First-principles data

crystal, space group, lab value, functional, elastic Debye temperature [K]
rhombohedral BeZn₂S₃, R3m, -, PBEsol, 417.4
monoclinic RhPt₅, C2/m, -, HSE06, 182.6
trigonal copper indium diselenide, P3m1, CuInSe2 (I-42d): Debye temperature 222 K, PBEsol, 207.5
monoclinic Al₂SSe₂, Cc, -, PBEsol, 289.1
hexagonal HfPtGa, P6̄m2, -, PBEsol, 293.2
PbCd5Te6, R3, -, PBEsol, 115.3